Calculated properties

Crystal & Space group & Case & Functional & Result \\
\hline
bismuth bromide & C2/m, no. 12 & - & r2SCAN+rVV10 & exfoliation energy 10.8 meV/Å²; exfoliation energy 60 meV/atom; layer ionisation energy 7.44 eV \\
LaMnSi2 & Cmcm, no. 63 & (0 1 0) surface, top layer a half-occupied layer of La, then Si & r2SCAN & mean surface energy 1.28 J/m²; mean tensile surface stress averaged over directions 0.8 N/m \\